Calculated properties

Crystal	Symmetry	System	Theory	Remark	Result
CaMg$_{11}$Pd	C2/m	cadmium replacing magnesium (next to 10 Mg), 9.09% Cd	optB88-vdW	-	DOS near E$_F$ (about ±0.4 eV) 0.437 states/eV per atom
Ag$_5$InSn	P4/mmm	neutral vacancy on the tin sublattice, 28-atom cell, from the pure elements	r²SCAN+SOC	doubtful: it includes the strain energy of another functional's geometry	E$_{form}$ 0.94 eV
(10-10) Sr$_2$MgNiIn$_6$ surface	P-3m1	17.9 Å film	r²SCAN	-	γ$_{surf}$ 0.64 J/m2
AgHg2InS4	Cm	(010) surface, 8.2 Å film	HSEsol	-	electron affinity χ 4.16 eV